Calculated properties

GGA-PBEsol run on rutile-type zirconium(IV) oxide finished: lowest optical phonon at the zone centre (negative if imaginary) = 114.5 cm⁻¹, mean lattice thermal conductivity at 300 K = 16.95 W/(m K), lattice thermal conductivity across the c axis at 300 K = 14.91 W/(m K), lattice thermal conductivity along the c axis at 300 K = 21.02 W/(m K), mean lattice thermal conductivity at 300 K with a single isotope of each element = 17.17 W/(m K); vs measured: ZrO2 (cubic fluorite, Fm-3m): thermal conductivity = 2.09 W/(m K); ZrO2 (phase not stated): thermal conductivity = 2 W/(m K) (ceramic, stabilised), thermal conductivity = 2.1 W/(m K) (ceramic, 298 K)
GGA-PBEsol run on Hf2W3Mn (space group R-3m) finished: lowest optical phonon at the zone centre (negative if imaginary) = 113.5 cm⁻¹
GGA-PBEsol run on In2SbGaAlAs5 (space group Cm), +4.5% uniaxial strain along [001] finished: lowest optical phonon at the zone centre (negative if imaginary) = 38.74 cm⁻¹
HSE06 hybrid DFT run on SrMgYWO6 (space group Cm) finished: lowest optical phonon at the zone centre (negative if imaginary) = 116.3 cm⁻¹
PET-OMat-S (machine-learned potential) run on Sr2MgAu (space group R3m) finished: lowest optical phonon at the zone centre (negative if imaginary) = 60.05 cm⁻¹
rVV10 run on Ti3S3Se2Te (space group R3) finished: lowest optical phonon at the zone centre (negative if imaginary) = 94.86 cm⁻¹
r2SCAN meta-GGA run on BaMgPd2Zn2 (space group P-3m1) finished: lowest optical phonon at the zone centre (negative if imaginary) = 59.88 cm⁻¹
MACE-MPA-0 (machine-learned potential) run on full-Heusler HfCo2Ga finished: lowest optical phonon at the zone centre (negative if imaginary) = 183.4 cm⁻¹
HSE06 hybrid DFT run on Zn2STe (space group P3m1), (11-20) plane strained biaxially by +2.4% finished: lowest optical phonon at the zone centre (negative if imaginary) = 30.14 cm⁻¹
HSE06 hybrid DFT run on Ta2IrCo3 (space group R-3m) (remark: doubtful: the cells may be in different spin or electronic states, so their differences needn't come from the stated change) finished: lowest optical phonon at the zone centre (negative if imaginary) = -106.9 cm⁻¹
GGA-PBEsol run on Fr2ZnH4 (space group I4/mmm) finished: lowest optical phonon at the zone centre (negative if imaginary) = -415.8 cm⁻¹, mean electronic relative permittivity = 5.524, long-wavelength refractive index (mean over directions) = 2.350
r2SCAN meta-GGA run on In5Al3As8 (space group Cm) finished: lowest optical phonon at the zone centre (negative if imaginary) = 40.31 cm⁻¹
PET-OMAD-S (machine-learned potential) run on SrPdSi3 (space group I4mm) finished: lowest optical phonon at the zone centre (negative if imaginary) = 122.6 cm⁻¹
r2SCAN meta-GGA run on PdCu4As (space group F-43m) finished: lowest optical phonon at the zone centre (negative if imaginary) = -59.67 cm⁻¹
GGA-PBEsol run on CdIn4P4Se (space group R3m) finished: lowest optical phonon at the zone centre (negative if imaginary) = 31.61 cm⁻¹
r2SCAN meta-GGA run on Si3CSn2 (space group Imm2) finished: lowest optical phonon at the zone centre (negative if imaginary) = 65.29 cm⁻¹
PET-MAD-S 1.6 (machine-learned potential) run on Cd4Zn3S5Te2 (space group R3m) finished: lowest optical phonon at the zone centre (negative if imaginary) = 19.79 cm⁻¹
HSE06 hybrid DFT run on TaPd2 (space group Immm), (100) plane strained biaxially by -2.25% finished: lowest optical phonon at the zone centre (negative if imaginary) = 122.1 cm⁻¹
SevenNet-l3i5 (machine-learned potential) run on MgHfIrRh (space group F-43m) finished: lowest optical phonon at the zone centre (negative if imaginary) = 100.7 cm⁻¹
GGA-PBEsol run on wurtzite gallium mononitride, shear strain of +4.5% between the [11-20] and [1-100] directions finished: lowest optical phonon at the zone centre (negative if imaginary) = 133.8 cm⁻¹, mean lattice thermal conductivity at 300 K = 210.4 W/(m K), lattice thermal conductivity across the c axis at 300 K = 214.1 W/(m K), lattice thermal conductivity along the c axis at 300 K = 202.9 W/(m K), mean lattice thermal conductivity at 300 K with a single isotope of each element = 285.7 W/(m K); vs measured: GaN (P63mc): thermal conductivity = 2 W/(cm K), or 200 W/(m K) (single crystal, 1e+18 carriers per cm³, in the basal plane, 298 K, n-type, laser flash), thermal conductivity = 2 W/(cm K) (single crystal, 1e+18 carriers per cm³, along c, 298 K, n-type, laser flash); unstrained GaN (P63mc): thermal conductivity = 2.3 W/(cm K) (bulk)
PET-OMat-S+D3(BJ) (machine-learned potential) run on TlSbS3 (space group Cmc2_1) finished: lowest optical phonon at the zone centre (negative if imaginary) = 35.27 cm⁻¹
PET-OMat-S (machine-learned potential) run on SrRu2SiP (space group I4mm) finished: lowest optical phonon at the zone centre (negative if imaginary) = 116.8 cm⁻¹
HSE06 hybrid DFT run on NiCu3Ga2 (space group P-3m1) finished: lowest optical phonon at the zone centre (negative if imaginary) = 54.08 cm⁻¹
GGA-PBEsol run on Mn4Pt3Ni (space group P4/mmm) finished: lowest optical phonon at the zone centre (negative if imaginary) = 61.94 cm⁻¹